- stannite Cu2FeSnS4, (100) surface, film 5.4 angstroms in thickness: r2SCAN meta-GGA (remark: not the ground state) density of states within about 0.2 eV of the Fermi level 0.159 states/eV per atom, spin polarisation near the Fermi level 98.64 %, largest spin moment on one atom 3.300 μB
- Co2Ni2Cu [No. 164], (10-10) surface, film 4.3 angstroms in thickness: optPBE-vdW density of states within about 0.2 eV of the Fermi level 1.286 states/eV per atom, spin polarisation near the Fermi level -75.96 %, largest spin moment on one atom 1.858 μB